Calculated properties

According to rev-vdW-DF2//r2SCAN+rVV10, the etch step (*Ge)2(*GeH)GeBr + HF(g) → (*Ge)2GeBrF + *GeH2 (HF breaking the Ge-Ge dimer bond) on H-terminated Ge(100)-(2×1) (one H per dimer atom) (1.28 nm² cell) (remark: r2SCAN+rVV10 missed its lab check on barriers) has a ΔE‡ relative to the adsorbed reactants of 1.40 eV, an E(TS) − E(separated reactants) of 1.07 eV and a ΔE‡_rev of 1.37 eV. At the r2SCAN+rVV10 level, the ligand transfer F* + AlF(CH3)2 → CH3* + AlF2(CH3), which hands CH3 to a top Si atom (originally bonded to 3 O and 1 F) on low-cristobalite SiO$_2$(101) with 4.9 F per nm² (1.63 nm² cell) (remark: this method missed its lab check on barriers; a higher saddle may lie on the way) shows an intrinsic barrier from the adsorbed state of 0.85 eV, an energy of the transition state relative to the isolated reactants of 0.23 eV, a reverse activation barrier relative to an intermediate of 1.58 eV and a maximum energy climb along the path through desorption, from any state to a later one of 0.85 eV. According to HSE06-D3(BJ)//r2SCAN+rVV10, the etch step (*Si)2(*SiH)Si• + CH3Cl(g) → (*Si)2(*SiH)SiCl + CH3(g) (the dangling bond taking Cl from CH3Cl) on Si(100)-(2×1), with one H on each dimer atom (1.18 nm² cell) (remark: this method missed its lab check on barriers; semilocal DFT tends to lower or remove radicals' barriers) has a ΔE‡ relative to the adsorbed reactants of 0.47 eV, an E(TS) − E(separated reactants) of 0.19 eV, a reverse barrier height measured from the adsorbed product state of 0.73 eV and an overall activation barrier including desorption (largest uphill energy difference from any state to a later one) of 0.47 eV. According to HSE06-D3(BJ)//r2SCAN+rVV10, the ligand transfer F* + SiCl3(CH3) → Cl* + SiFCl2(CH3), which hands Cl to a top Zr atom (originally bonded to 5 F and 3 O) on m-ZrO$_2$($\bar{1}$11) fluorinated to 18.0 F per nm² (1.33 nm² cell) (remark: r2SCAN+rVV10 missed its lab check on barriers; a higher saddle may lie on the way; the starting site has a lower form; the surface is metastable, as it has a lower form) has an intrinsic barrier from the adsorbed state of 0.90 eV, an energy of the transition state relative to the isolated reactants of 0.26 eV, an E$_a$,rev (from the adsorbed products) of 0.63 eV and a maximum energy climb along the path through desorption, from any state to a later one of 0.90 eV. At the ωB97M-V//r2SCAN+rVV10 level, the ligand transfer F* + SnCl4 → Cl* + SnFCl3, which hands Cl to a top Hf atom (originally bonded to 5 F and 3 O) on m-HfO$_2$($\bar{1}$11) fluorinated to 18.3 F per nm² (1.31 nm² cell) (remark: r2SCAN+rVV10 missed its lab check on barriers; a higher saddle may lie on the way; a lower path may exist; the saddle may be that of another motion; the starting site has a lower form; the surface is metastable, as it has a lower form) shows an intrinsic barrier from the adsorbed state of 0.78 eV, an energy of the transition state relative to the isolated reactants of 0.18 eV and an E$_a$,rev (from the adsorbed products) of 0.69 eV. At the RPBE//r2SCAN+rVV10 level, the reaction CH3* + H* → CH4(g) (recombinative desorption) at the two atoms of one dimer (Si-CH3 and Si-H) on otherwise H-saturated 3C-SiC(001)-2×1 slab (1.52 nm² cell) (remark: r2SCAN+rVV10 missed its lab check on barriers; a higher saddle may lie on the way; other bonds change too) shows an activation energy of 3.37 eV and an activation energy of the reverse reaction starting from the adsorbed products of 1.22 eV. At the ωB97M-V//r2SCAN+rVV10 with a CCSD(T) cluster correction level, the etch step (*Ge)(*GeH)(*Si)Si(OH) + HF(g) + HF(g) → (*Ge)(*GeH)(*Si)SiF + HF(g) + H2O(g) (HF replacing OH, with a second HF as the proton's relay) on OH- and H-capped Si$_{0.5}$Ge$_{0.5}$(100) (each dimer's Si bearing OH, its Ge bearing H, on alternate sides of the row) (at a site where one Si atom starts bonded to O at 1.66, Si at 2.37, Ge at 2.39, Ge at 2.46 Å, 1.22 nm² cell) (remark: r2SCAN+rVV10 missed its lab check on barriers; one random arrangement of the alloy) shows an intrinsic barrier from the adsorbed state of 0.89 eV, an energy of the transition state relative to the isolated reactants of -0.10 eV, an E$_a$,rev (from the adsorbed products) of 1.07 eV and a maximum energy climb along the path through desorption, from any state to a later one of 0.89 eV. According to r2SCAN+rVV10, the ligand transfer F* + Al(CH3)3 → CH3* + AlF(CH3)2, which hands CH3 to a top In atom (originally bonded to 3 O and 3 F; already with 2 CH3 in place of as many F; already 2.7 Å from its original site) on F-terminated bixbyite In$_2$O$_3$(111) (3.4 F nm⁻²) (1.78 nm² cell) (remark: this method missed its lab check on barriers; a higher saddle may lie on the way; the reagent may bind far more strongly at the surface's O) has an intrinsic barrier from the adsorbed state of 0.92 eV. According to r2SCAN+rVV10, the reaction CCl4(g) → CCl3* + Cl* (dissociative adsorption; CCl3 goes to the P atom and Cl to the In atom) at two bonded surface atoms (bare In and bare P) on adsorbate-free InP(111)A in its (2×2) phase (1.80 nm² cell) (remark: this method missed its lab check on barriers) has a forward reaction barrier from the adsorbed state of 0.48 eV, an apparent activation energy (TS relative to the separated reactants) of 0.00 eV, a backward reaction barrier of 1.15 eV and an E$_a$,overall (largest energy increase from any state to a later one) of 0.48 eV. At the ωB97M-V//r2SCAN+rVV10 level, the reaction B(C2H5)3(g) → B(C2H5)2* + C2H5* (dissociative adsorption; B(C2H5)2 goes to the N atom and C2H5 to the Ga atom) at two top atoms that face each other across a trough (bare Ga and bare N) on clean GaN (10$\bar{1}$0) (1.32 nm² cell) (remark: r2SCAN+rVV10 missed its lab check on barriers) shows a forward reaction barrier from the adsorbed state of 0.50 eV, an apparent activation energy (TS relative to the separated reactants) of -1.18 eV, a backward reaction barrier of 0.85 eV and an E$_a$,overall (largest energy increase from any state to a later one) of 0.50 eV. According to r2SCAN+rVV10, the ligand transfer O* + NbCl5 → O-NbCl4* + Cl*, which hands Cl to a top Mg atom (originally bonded to 5 O) on bare (100) facet of MgO (1.41 nm² cell) (remark: not checked against measurements; a higher saddle may lie on the way; the ligand ends on another atom; the saddle may be that of another motion) has an intrinsic barrier from the adsorbed state of 1.49 eV, an energy of the transition state relative to the isolated reactants of -1.20 eV and a backward reaction barrier of 0.19 eV. According to RPBE//r2SCAN+rVV10, the reaction PH2* → PH* + H* (decomposition of an adsorbed fragment; the group's H moves to a surface C atom that is bonded to its site) at the two atoms of one dimer (C-PH2 and bare C) on diamond(001)-2×1 with H on all other surface sites (1.01 nm² cell) (remark: r2SCAN+rVV10 missed its lab check on barriers) has an activation energy of 0.59 eV and a backward reaction barrier of 1.59 eV.